Simulation summary

## gas-phase reaction Ge(C5Me5)2 → Ge(C5Me5) + C5Me5
a collision-limit estimate on ωB97M(2)//PBE0-D3(BJ) results
remark: not checked against measurements
log10 of the upper-bound first-order rate constant (s⁻¹) in the high-pressure limit at 200 °C: -9.1
log10 of the upper-bound first-order rate constant (s⁻¹) in the high-pressure limit at 300 °C: -4.0
log10 of the upper-bound first-order rate constant (s⁻¹) in the high-pressure limit at 400 °C: -0.5

## the gas-phase reaction GaF3(py) → GaF3 + pyridine, py: pyridine
a collision-limit estimate on PBE0-D3(BJ) results
remark: not checked against measurements
log10 of the upper-bound first-order rate constant (s⁻¹) in the high-pressure limit at 200 °C: -0.2